Simulation summary

Q: What does GGA-PBEsol give for Ti2PtNiSi2 (R3m)?
A: The hole mass (harmonic mean over directions) is 1.240 m_e, the shear modulus (Hill average) is 82.67 GPa, the Young's modulus (Hill average) is 214.0 GPa, the elastic constant C11 is 287.1 GPa and the elastic constant C12 is 120.9 GPa.

Q: What does DFT-LDA give for tetragonal ordered In0.25Al0.75P (P-4m2)?
A: The hole mass (harmonic mean over directions) is 0.297 m_e.

Task: estimate the AM05 result for rhombohedral PbMgSSe (R-3m).
Answer: hole mass (harmonic mean over directions) 0.258 m_e

Q: What does r2SCAN meta-GGA give for orthorhombic LiSb3O4Br2 (Amm2) (biaxial ε_∥ = -2%, (100) plane)?
A: The hole mass (harmonic mean over directions) is 0.777 m_e, the energy relative to the unstrained cell is 6.197 meV/atom and the mean in-plane stress, positive in tension is -2.958 GPa.

Task: estimate the DFT-LDA result for tetragonal ordered CdS0.8Te0.2 (I-4).
Answer: hole mass (harmonic mean over directions) 0.247 m_e

Q: What does r2SCAN+D3(BJ) give for triclinic Sr10N4SeS3 (P1) (biaxial ε_∥ = -1%, (010) plane)?
A: The hole mass (harmonic mean over directions) is 1.883 m_e, the energy relative to the unstrained cell is 1.709 meV/atom and the mean in-plane stress, positive in tension is -1.107 GPa.

Task: estimate the mTASK result for pyrite platinum pernitride (uniaxially strained by +1.5% along [001]) (remark: doubtful).
Answer: hole mass (harmonic mean over directions) 0.229 m_e

Task: estimate the vdW-DF-C09 result for ZrMo2O8 (P-3m1) (+1% uniaxial strain along [1-100]) (remark: doubtful).
Answer: hole mass (harmonic mean over directions) 4.118 m_e